Simulation summary

r2SCAN-D4//ωB97X-D3(BJ) gives the gas-phase abstraction Ir(acac)(CO)2 + OH → Ir(CH3C(O)CHC(CH2)O)(CO)2 + H2O (acac: acetylacetonate) (remark: the same calculation in ωB97M-V missed its lab check on transition metals' reaction enthalpies) a reaction enthalpy ΔH_r (298 K) of -107.8 kJ mol⁻¹.

PBE0-D3(BJ) predicts that the gas-phase reaction Hf(OMe)3(OEt) → HfH(OMe)3 + MeCHO (remark: not checked against measurements) has a ΔrH(298 K) of 226.1 kJ mol⁻¹ and an entropy of reaction, ΔS_rxn (T = 298 K, P = 1 bar) of 157 J/(mol K).

PBE0-D3(BJ) predicts that the gas-phase reaction CH3CHCHN(CH3)CH3 → HN(CH3)2 + CH3CCH (remark: not checked against measurements) has a heat of reaction, ΔH, at 298 K of 165.4 kJ mol⁻¹ and a ΔS_reaction (T = 298 K, P = 1 bar) of 162 J/(mol K).

RPBE//PBE0-D3(BJ) predicts that the gas-phase reaction Pt(CH3)3Cp → Pt(cyclo[CCHCHCHCH])(CH3)2 + CH4 (remark: not checked against measurements) has a heat of reaction, ΔH, at 298 K of 70.9 kJ mol⁻¹.

ωB97M-V//PBE0-D3(BJ) predicts that the gas-phase reaction Hf(NMe2)3(OEt) → HfH(NMe2)3 + MeCHO (remark: not checked against measurements) has a ΔrH(298 K) of 225.8 kJ mol⁻¹, a ΔG_r at 298 K and 1 bar of 181 kJ mol⁻¹, a ΔG_r at 500 K and 1 bar of 147 kJ mol⁻¹ and a ΔG_r at 700 K and 1 bar of 113 kJ mol⁻¹.

rev-vdW-DF2//PBE0-D3(BJ) gives the gas-phase reaction WOF2 → WF2 + O (remark: not checked against measurements; spin-orbit coupling is treated only roughly; a ground state's spin is unsure) a heat of reaction, ΔH, at 298 K of 794.7 kJ mol⁻¹.

ωB97M(2)//PBE0-D3(BJ) predicts that the gas-phase reaction Al(dmap)I2 → Al(CH3N(CH2)CH2CH(CH3)O)I + HI (dmap: 1-dimethylamino-2-propoxide) (remark: not checked against measurements) has a heat of reaction, ΔH, at 298 K of 282.1 kJ mol⁻¹.

ωB97M-V//PBE0-D3(BJ) predicts that the gas-phase reaction MoBr4 + H2 → MoHBr3 + HBr (remark: not checked against measurements) has a ΔrH(298 K) of 98.9 kJ mol⁻¹, a ΔG_r at 298 K and 1 bar of 86 kJ mol⁻¹, a ΔG_r at 500 K and 1 bar of 75 kJ mol⁻¹ and a ΔG_r at 700 K and 1 bar of 65 kJ mol⁻¹.